Calculated properties

Calculations on rhombohedral GaAl$_3$P$_2$As$_2$ (space group R3m, rhombohedral) with GGA-PBEsol yield a calculated band gap of 1.27 eV. Calculations on trigonal CMo$_2$ (space group P$\bar{3}$m1, trigonal) (+1.5% biaxial strain in the (10-10) plane, other dimensions held) with GGA-PBEsol (remark: without LO-TO splitting) yield a highest zone-center phonon of 614 cm⁻¹. With GGA-PBEsol, we obtain for tetragonal K$_2$HfCl$_4$Br$_2$ (space group I4/m, tetragonal) a shear modulus (Hill average) of 5.65 GPa, a Young's modulus (Hill average) of 14.45 GPa, an elastic constant C11 of 17.62 GPa, an elastic constant C12 of 4.62 GPa and an elastic constant C13 of 8.42 GPa. With GGA-PBEsol, we obtain for rhombohedral magnesium germanium nitride (space group R3m, rhombohedral) a bulk modulus of 138 GPa. With r2SCAN meta-GGA, we obtain for hexagonal HfVP (space group P$\bar{6}$2m, hexagonal) (remark: doubtful) a formation energy of -1.12 eV per atom. With PET-OMat-S (machine-learned potential), we obtain for tetragonal La$_5$YAu$_4$Ga$_2$ (space group I4mm, tetragonal) a bulk modulus of 62 GPa. With SG4, we obtain for monoclinic CoAl$_7$ (space group P2/m, monoclinic) (on the lattice of AgAl7) a density of states within about 0.2 eV of the Fermi level of 0.516 states/eV per atom. Calculations on rhombohedral Mg$_3$Pb$_4$S$_7$ (space group R$\bar{3}$m, rhombohedral) (+0.75% uniaxial strain along [0001]) with r²SCAN+SOC yield a density of states within about 0.4 eV of the Fermi level of 0.046 states/eV per atom. Calculations on Ag2BePbSeTe3 (space group No. 1) with GGA-PBEsol yield a volume of 28.6 Å³ per atom. With r2SCAN meta-GGA, we obtain for tetragonal Lu$_4$Ir$_2$AgAuC$_2$ (space group I4/mmm, tetragonal) (+2.25% shear strain between [100] and [001]) a mean distance to the nearest neighbour of 2.351 Å, a shortest distance from Ag to its first shell of neighbours of 3.068 Å and a longest distance from Ag to its first shell of neighbours of 3.429 Å. Calculations on cubic CaZrCl$_6$ (space group Fm$\bar{3}$m, cubic) with PET-MAD-S 1.6 (machine-learned potential) yield a shear modulus (Hill average) of 7.75 GPa, a Young's modulus (Hill average) of 21.33 GPa, an elastic constant C11 of 72.63 GPa, an elastic constant C12 of 6.89 GPa, an elastic constant C44 of 1.05 GPa and a Poisson's ratio (Hill average) of 0.377. Calculations on rhombohedral La$_3$Au$_3$BiSbPH$_3$ (space group R3, rhombohedral) with r²SCAN+D3(BJ)-ATM+SOC yield a volume of 20.0 Å³ per atom. Calculations on Mg2Mn3O8 (space group P63mc) with r2SCAN meta-GGA (remark: doubtful: the cells may differ in a second way, such as a distortion that only some of them made, so their differences needn't come from the stated change) yield a lowest optical phonon at the zone centre (negative if imaginary) of 94.91 cm⁻¹. With r2SCAN meta-GGA, we obtain for triclinic K$_2$InBiIBr$_5$ (space group P1, triclinic) a hole mass (harmonic mean over directions) of 0.336 m_e, a highest zone-centre vibration of the computed cell of 145.3 cm⁻¹ and an energy of mixing from K2InBiBr6 and K2InBiI6 in the R3 structure of 0.561 meV/atom. Calculations on orthorhombic caesium nitrate (space group Pmmn, orthorhombic) (+1% biaxial strain in the (100) plane) with GGA-PBEsol yield a static dielectric constant of 7.0. As measured, unstrained CsNO3 (phase not stated) has a static permittivity of 9.4 (single crystal, along a, 298 K, at 500 kHz). Calculations on Ca4MgTe4S (space group Immm) with MS-PBEl (remark: doubtful: the cell and its end members may not have kept one structure) yield an energy of mixing from Ca4MgS5 and Ca4MgTe5 in the Immm structure of 31.43 meV/atom.